Simulation summary

Q: What does r²SCAN+SOC give for BiMgRaH (P3m1, No. 156)?
A: The electron effective mass is 0.23 m_0.

Task: estimate the r²SCAN0+SOC result for HP-Bi2O3 (+1.6% (0001) biaxial strain).
Answer: computed energy band gap 3.73 eV
In experiments on unstrained Bi2O3 (phase not stated), the band gap is 2.8 eV (300 K, direct).

Q: What does r²SCAN give for Zn4Cd4S5Se3 (R3m, No. 160) (keeping the Mg4Zn4S5Se3 lattice)?
A: The mean nearest-neighbor separation is 2.389 Å and the average distance from the Cd site to its 4 nearest neighbors is 2.516 Å.

Task: estimate the Stillinger-Weber (force field) result for CdZn3S4 (P3m1).
Answer: mean atomic volume 21.0 Å3/atom

Task: estimate the r²SCAN result for AgRbBr2 (P4/nmm, No. 129).
Answer: mass per unit volume 4.277 g/cm³, mean nearest-neighbor separation 2.868 Å, cell length a 5.234 Å, cell length c 10.01 Å and average distance from the Rb site to its 14 nearest neighbors 3.919 Å

Q: What does r²SCAN+D3(BJ)-ATM give for CaPd2GeSi (I4mm)?
A: The formation enthalpy is -0.79 eV/atom.

Task: estimate the SevenNet-0+D3(BJ) (machine-learned potential) result for laitakarite (Bi4Se3) (+3% (0001) biaxial strain).
Answer: strain energy 5.826 meV per atom and average in-plane stress (tensile positive) 1.104 GPa

Q: What does HSE06+D3(BJ) give for cinnabar-type HgSe ((11-20) biaxial strain, ε∥ = +3%, ε⊥ = 0)?
A: The lowest q = 0 optical phonon frequency ν_opt (minus sign if imaginary) is 24.03 cm^-1.